DFT results

1. NaNb3Te4O16 (P21/m, #11): HSE06 hybrid DFT calculated energy gap 3.2 eV
2. MgTiN2 (Pnma, #62): HSE06 hybrid DFT calculated energy gap 1.6 eV
3. CsTmMnBr6 (P312): HSE06 hybrid DFT (remark: 4f levels left out) calculated energy gap 4.9 eV
4. CsScTeSe (R3m, #160): HSE06 hybrid DFT calculated energy gap 1.6 eV